the reaction Al(Me-amd)(C2H5)2* → Al(Me-amd)(C2H5)* + C2H5* on Al-terminated NiAl(100), Me-amd: N,N'-dimethylacetamidinate
functional: harmonic transition-state theory on r²SCAN+rVV10//rev-vdW-DF2
remark: the same calculation in rev-vdW-DF2 missed its lab check on barriers
log10 of the reverse rate constant in s⁻¹ at 300 °C, per site at unit coverages: 2.2
log10 of the reactive sticking probability at 300 °C: 0.0